compound; symmetry; method; remark; E_mix (ref. Sc2ZrNiCu2Al3 and Sc2ZrNiCu2Ga3, both Amm2) [meV atom⁻¹]
Al1 Cu2 Ga2 Ni1 Sc2 Zr1; Amm2; PET-OMat-S (machine-learned potential); doubtful: the cell and its end members may not have kept one structure; -2.851